the Br3K2Tl(010) surface in Immm (16.3 Å thick) was studied in r²SCAN, where its γ_surf equals 0.12 J/m2. the AgCoF4(010) surface in Cmmm (10.9 Å thick) was studied in MACE-MPA-0 (machine-learned potential) (remark: not the ground state), where its γ_surf equals 0.09 J/m2.